DFT results

Compound; Symmetry; System; Method; Remark; Result
reaction Si(OSiH3)3-OH + HF + HCl (aq, Si-O cleavage, SiO2 cluster model); -; 3 additional explicit water molecules, 1 M preassociated etchant, associative pathway; B3LYP-D4/C-PCM; this method missed its lab check; free energy difference at 25 °C between the two points that fix the ωB97M-V barrier (upper minus lower) 72.1 kJ/mol
amorphous In-Ga-Zn oxide (In:Ga:Zn = 2:1:3); -; "Zn atom (with a share of the trapped electrons; neighbours O at 1.87, 2.19 and 2.22 Å; nearest metal In at 2.46 Å; 2.41 Å from the defect) at an O vacancy holding one H (charge -1; as H on metal; the missing O was bonded to 1 In, 1 Ga and 2 Zn; nearest metals In at 1.9 Å, Ga at 1.9 Å, Zn at 2.4 Å, Zn at 2.4 Å and Zn at 3.4 Å)"; r²SCAN; "such values missed their lab check; a learned potential made the glass; it may ionize in a larger cell; metals trap two of the electrons, and in HSE06 such forms are almost never as stable as charge +1"; "C_Q (e²qQ/h) of ⁶⁷Zn -38.2 MHz; EFG asymmetry parameter η 0.10"
second transition state in the aqueous cleavage of the Si-C bond of SiF3-CH3 (a cluster model of a low-k organosilicate) by acid hydrolysis with H3O⁺; -; "3 further explicit waters, etchant at 1 mol/L, associative path; at this point: Si-O forms and H transfer"; ωB97M-V/SMD//B3LYP-D4; -; "WBI of the Si–C bond to the leaving group 0.81; central Si atomic charge (IAO) 1.90 e; IAO charge on the leaving C -0.92 e; Si-O Wiberg bond order (forming bond) 0.09"
(110)-oriented Mo with a (2×1) superstructure of O in threefold hollows (one O per two surface Mo atoms); -; reaction Mo(CO)6 → Mo(CO)5* + CO*, lateral cell area: 1.12 nm²; optB88-vdW//r2SCAN+rVV10; not checked against measurements; ΔE, separated reactants → adsorbed products -0.75 eV
gaseous RuO2Br2; -; name: dibromodioxoruthenium; binary-encounter-Bethe (BEB) theory on Hartree-Fock orbitals with an ωB97M-V threshold; "not checked against measurements; its ionization threshold is unsure; Hartree-Fock's electronic state may differ from DFT's"; "peak value of the total electron ionisation cross-section Q_ion 13.3 Å²; electron energy at the peak of the ionisation cross section 78 eV"
rock-salt magnesium oxide; -; Ni replacing Mg, neutral charge state, spin moment 2 μ_B, defect density 1×10²⁰ cm⁻³; r2SCAN + T-matrix and Boltzmann transport; "this method missed its lab check; leaves out scattering by the defect's spin or reorientation"; "relative reduction in κ_ph (300 K) 15 %; increase in inverse thermal conductivity at room temperature 3.2 m K/kW"
SiBrCH3 adsorbate on W(110); -; -; rev-vdW-DF2; some starts fell apart, so it may be short-lived; "Bader net charge Q_ads -0.19 e; work function change upon adsorption at one adsorbate per 1.14 nm² -0.52 eV; upper end of the adsorbate's harmonic vibrational spectrum 3013 cm-1"
amorphous mixed oxide of indium, gallium and zinc in the atomic proportions 5:1:6; -; In atom (bonded to 6 O at 2.13 to 2.27 Å) (the higher in coupling of 2 such), defect-free, melt-quenched sample 1; r2SCAN with semicore states; "such values missed their lab check, which had only other elements; a learned potential made the glass"; ¹¹⁵In quadrupolar coupling constant C_Q 80 MHz
amorphous Al2O3 with 7.2×10¹⁴ OH/cm²; -; reaction O-H* + InMe3 → O-InMe2* + CH4 (InMe3 = trimethylindium), surface cell area 1.11 nm², p = 10 Pa; transition-state theory on optB88-vdW//r2SCAN+rVV10; "r2SCAN+rVV10 missed its lab check on sticking probabilities; one patch of a glass that a learned potential made; the slab has a lower form; with estimated vibrations"; "log10(k_−1/s⁻¹) for the reverse step at 250 °C -3.2; log10 γ (γ = reaction probability per collision) at 250 °C 0.0"
BaIn2; Imma, orthorhombic; crystal structure from r²SCAN, cell edges a, b, c in order of increasing length; LAK; -; "a-axis ρ₀λ figure of merit in the constant-mean-free-path approximation 47.6 ×10⁻¹⁶ Ω m²; ρλ along the b axis at constant λ 99.2 ×10⁻¹⁶ Ω m²; ρλ along the c axis at constant λ 76.5 ×10⁻¹⁶ Ω m²; ρ_0λ from the directionally averaged conductivity in the constant-mean-free-path approximation 68.0 ×10⁻¹⁶ Ω m²"
gas-phase reaction In(NEt2) → InH + EtN=CHMe; -; -; transition-state theory on CCSD(T)//PBE0-D3(BJ); "not checked against measurements; the saddle lies below the separated products"; "base-10 logarithm of the high-pressure limiting rate constant (in s⁻¹) at 200 °C 0.4; base-10 logarithm of the high-pressure limiting rate constant (in s⁻¹) at 300 °C 2.8; base-10 logarithm of the high-pressure limiting rate constant (in s⁻¹) at 400 °C 4.5"
bare Cu(111); -; "trichloro(cyclopentadienyl)hafnium adsorbed on a full inhibitor layer of aniline (bound by aniline → C6H6N* + ½ H2; 5.4 per nm²), 1.48 nm² cell, gas at 10 Pa"; transition-state theory on optB88-vdW//r2SCAN+rVV10; "not checked against measurements; with estimated vibrations"; log10(equilibrium coverage) of the molecularly adsorbed species at 250 °C, as a fraction of sites and with reactions neglected -9.0
Y–Si co-doped polar o-phase HfO2 (Pca2_1) with Y on 12.5% and Si on 6.25% of cation sites, compensated by vacancies on 3.12% of O sites; -; zero external stress, random alloy modelled by one Hf26Y4Si2O62 SQS; r2SCAN+rVV10; the polar phase is strongly distorted; "effective coordination number of yttrium 6.7; mean Y bond length 2.280 Å; effective coordination number of hafnium 6.3; mean Hf bond length 2.115 Å; effective coordination number of silicon 4.0; mean Si bond length 1.664 Å"
dissociation of adsorbed SiH4 to adsorbed SiH3 and H on Rh(111) with 1.9 preadsorbed acetylacetonate ligands per nm²; -; 1.57 nm² cell, acac: acetylacetonate; harmonic transition-state theory on optB88-vdW//rev-vdW-DF2; "the same calculation in rev-vdW-DF2 missed its lab check on clean surfaces' barriers; an adsorbed state may be short-lived; it may split as it lands; the saddle is mainly another motion than the bond's breaking"; "decadic logarithm of the forward rate coefficient in s⁻¹ at 200 °C 11.5; decadic logarithm of the forward rate coefficient in s⁻¹ at 300 °C 11.6; decadic logarithm of the forward rate coefficient in s⁻¹ at 400 °C 11.7"
addition channel of the gas-phase MoO2F2 + CH3OH reaction leading to Mo(OHCH2O)(OH)F2; -; -; CCSD(T)//ωB97X-D3(BJ); not checked against measurements; 298 K reaction enthalpy 77.4 kJ/mol
rutile TiO2 with 2 Dy_Ti and 1 V_O per 8-f.u. cell; -; lowest-energy configuration found, relaxed at zero stress, space group Imm2, ideal rutile axes a ≤ b, single domain, clamped, 0 K; PBEsol; "the same calculation in r2SCAN+rVV10 missed its lab check; undoped rutile TiO2 comes out much too soft"; "secant permittivity along c between ±1 MV/cm 46.5; induced dipole moment per unit volume along c in a 1 MV/cm field 4.03 μC/cm²; stored energy density U under an electric field of 1 MV/cm along c 2.01 J/cm³"
amorphous mixed oxide of indium, gallium and zinc in the atomic proportions 1:1:2; -; "O atom (neighbours Ga at 1.86 Å (which has 4 O), Zn at 1.96 Å (4 O), In at 2.15 Å (3 O); 4.35 Å from the defect) at an O vacancy holding one H (charge 0; as H on metal; the missing O was bonded to 1 In, 1 Ga and 2 Zn; nearest metals Ga at 1.8 Å, Zn at 2.3 Å, In at 2.5 Å, Zn at 2.5 Å and Ga at 3.4 Å)"; LAK on r2SCAN geometries; "not checked against measurements; a learned potential made the glass; this form is never the stable one in HSE06"; "¹⁷O isotropic hfcc -47.9 MHz; ¹⁷O hyperfine coupling A_xx (smallest-magnitude principal value) -36.4 MHz; intermediate-magnitude principal value of the ¹⁷O hyperfine tensor -36.9 MHz; principal ¹⁷O hyperfine coupling constant of largest magnitude -70.6 MHz"
CH3C(CH)N* → CH3CCH* + N* on Co/Si-terminated CoSi(100); -; -; harmonic transition-state theory on RPBE//rev-vdW-DF2; -; "decadic logarithm of the forward rate coefficient in s⁻¹ at 200 °C -2.4; decadic logarithm of the forward rate coefficient in s⁻¹ at 300 °C 0.4; decadic logarithm of the forward rate coefficient in s⁻¹ at 400 °C 2.4; log10 k_b (s⁻¹ per site, unit coverages) at 300 °C 6.1"
Te-substituted Pca2₁ ZrO2, 12.5% of cation sites; -; zero external stress, random alloy modelled by one Zr28Te4O64 SQS; r²SCAN; not checked against measurements; "bulk modulus K (VRH) 186 GPa; G_H 96 GPa"
bare amorphous InGaZnO4; -; "surface In atom (bonded to 4 O, and to N of the adsorbate; 1.1 Å below the adsorbate-free surface's top heavy atom) beside intact adsorbed Sn(NMe2)4, coverage 0.86 per nm²"; r2SCAN on r2SCAN+rVV10 geometries; one small patch, and a learned potential made the glass; "Bader effective charge of indium in the ground state 1.83 e; final-state Bader charge of In, including the core-hole charge 2.24 e"
wurtzite AlN; P63mc; vacancy of N next to interstitial H, charge +1, spin 1/2, about C1 symmetry, nucleus: Al with 1 H at 1.79 Å and 3 N at 1.84 to 1.85 Å, 3.43 Å from the atom with the most spin; PBEsol on HSE06 geometries; "this charge is never the stable one; the isotropic part lacks core polarization"; "²⁷Al isotropic hyperfine coupling constant 34.3 MHz; axial hyperfine coupling constant b of ²⁷Al with A∥ = a + 2b 4.26 MHz"
reaction Ta(N(CH3)2)4* → Ta(N(CH3)2)3* + N(CH3)2* on N-terminated ε-TaN(10-11); -; -; harmonic transition-state theory on RPBE//rev-vdW-DF2; -; "decadic logarithm of the forward rate coefficient in s⁻¹ at 200 °C 13.0; decadic logarithm of the forward rate coefficient in s⁻¹ at 300 °C 13.1; decadic logarithm of the forward rate coefficient in s⁻¹ at 400 °C 13.1; log10 k_b (s⁻¹ per site, unit coverages) at 300 °C -5.9"
gallium-doped wurtzite Al0.67Sc0.33N (16.7% of cation sites); -; zero external stress, random alloy modelled by one Al24Sc16Ga8N48 SQS; r2SCAN+rVV10; -; "volume per cation 23.37 Å³; unit-cell c/a ratio 1.544; mean internal coordinate u 0.3924"
SiBrCl(ads) → SiBr(ads) + Cl(ads) on Si-terminated NbSi2(10-12); -; -; harmonic transition-state theory on r2SCAN+rVV10//rev-vdW-DF2; the same calculation in rev-vdW-DF2 missed its lab check on barriers; "decadic logarithm of the forward rate coefficient in s⁻¹ at 200 °C 9.2; decadic logarithm of the forward rate coefficient in s⁻¹ at 300 °C 9.8; decadic logarithm of the forward rate coefficient in s⁻¹ at 400 °C 10.2; log10 k_b (s⁻¹ per site, unit coverages) at 300 °C 1.6"
a-Al2O3 on a-SiO2; -; "O atom (bonded to 1 H at 0.97 Å, 1 Si at 1.74 Å and 1 Al at 1.82 Å; bonded to the added H; 1.2 Å into the amorphous SiO2 from the interface) at interstitial H (charge +1; 1.9 Å into the amorphous SiO2 from the interface) in a stack"; r2SCAN ΔSCF on HSE06 geometries; "atoms' shifts narrowly missed their lab check; one small model of the interface"; O 1s binding energy shift with respect to the same atom without the defect 4.08 eV
Mg-substituted polar orthorhombic ZrO2 with Mg on 3.12% of cation sites and 1.56% of the O sites vacant to compensate it; -; (001) film, in-plane biaxial strain -3%, a single quasi-random Zr31MgO63 configuration; LDA; not checked against measurements; "⟨ε^S⟩, static relative permittivity 23.9; static dielectric constant perpendicular to the film plane at constant strain 28.5; average ion-clamped dielectric constant ε_∞ 5.43; static k value along the long a-axis at fixed strain 19.5; κ along b (static, fixed strain) 23.8; clamped static relative permittivity along the polar axis c 28.5"
gaseous MoCl2(PMe3)2⁻; -; doublet, anion of: dichlorobis(trimethylphosphine)molybdenum; ωB97X-D3(BJ); a ground state's spin is unsure; "minimum Hirshfeld spin population on any Cl atom 0.04; highest Hirshfeld atomic spin density on any Cl atom 0.06; lowest Hirshfeld spin population on one trimethylphosphine ligand 0.02; highest Hirshfeld spin population on one trimethylphosphine ligand 0.08"
germanium (Ge); Fd-3m, cubic; fully relaxed (001)[110] shear deformation; r²SCAN; -; lowest phonon frequency at 24.5% shear strain (small-supercell wavevectors, translational modes excluded, negative if imaginary) 1.81 THz
an O vacancy holding two H in amorphous In-Ga-Zn oxide (In:Ga:Zn = 4:2:3); -; mean over sites; HSE06 (relaxed in HSE06) + transition-state theory with r2SCAN prefactors; "a learned potential made the glass; not checked against measurements; in r2SCAN it would probably ionise first at some sites; a larger cell would probably lower r2SCAN's barrier at some sites"; "log10 rate constant (s⁻¹) for the lowest-barrier conversion of two metal-bound H into one metal-bound H and a hydroxyl, q = 0, T = 100 °C 0.9; log10 rate constant (s⁻¹) for the lowest-barrier conversion of two metal-bound H into one metal-bound H and a hydroxyl, q = 0, T = 250 °C 4.3; log10 rate constant (s⁻¹) for the lowest-barrier conversion of two metal-bound H into one metal-bound H and a hydroxyl, q = 0, T = 400 °C 6.3"
gaseous CoF2(OH)⁺; -; sextet, cation of: difluoro(hydroxo)cobalt; ωB97X-D3(BJ); a ground state's spin is unsure; "ZPE correction 0.425 eV; lowest harmonic vibrational wavenumber 96 cm-1; highest harmonic frequency 3592 cm-1"
4H-silicon carbide; -; Fe replacing Si, 4H polytype, charge +1, spin 3/2, on the hexagonal site of Si, about C3v symmetry, nucleus: Fe with 4 C at 1.94 to 1.95 Å, part of the defect and with the most spin; r2SCAN on HSE06 geometries; "transition-metal guests' couplings missed their lab check; the ground state is unsure; the orbital term is left out, and may be large"; "A_iso(⁵⁷Fe) -4.13 MHz; b(⁵⁷Fe) in A∥ = a + 2b 3.46 MHz"
hydroxylated monoclinic ZrO2(-111), with 4.5 bridging OH per nm², carrying the product of Mo(CO)6 → Mo(CO)5* + CO; -; H2 adsorbed, 1.33 nm² cell; r2SCAN+rVV10; -; "closest H···Zr contact, H of the molecule to Zr of the surface 2.60 Å; sum of the Bader net atomic charges over the adsorbed molecule 0.00 e"